At the rev-vdW-DF2 level, Zn–ligand bond cleavage in Zn(N(CH$_{3}$)$_{2}$)* to give Zn* + N(CH$_{3}$)$_{2}$* on Mo(110) (remark: the saddle has no imaginary mode on a rigid slab; the barrier may be too low, as DFT didn't follow the whole path) shows a r(Zn···N) of the scissile bond in the transition structure of 2.63 angstrom, a net charge on the adsorbate at the saddle point (Bader partitioning) of -0.42 e and a zero-point energy contribution to the forward activation barrier of -0.02 eV.
According to LAK + Boltzmann transport with a constant mean free path, Pd$_{3}$Pb$_{2}$Te$_{2}$ (space group Pmmn, no. 59) (after r2SCAN structural relaxation, unit cell with a < c < b) (remark: not checked against measurements) has an orbital MR (B ⊥ I, Bλ = 100 T nm, three-axis average) of 2.1 %, an orbital MR (B ⊥ I, Bλ = 1000 T nm, three-axis average) of 60 %, an orbital magnetoresistance with field parallel to current (average of three axes, B times mean free path = 100 T nm) of 1.1 % and an orbital magnetoresistance with field parallel to current (average of three axes, B times mean free path = 1000 T nm) of 16 %.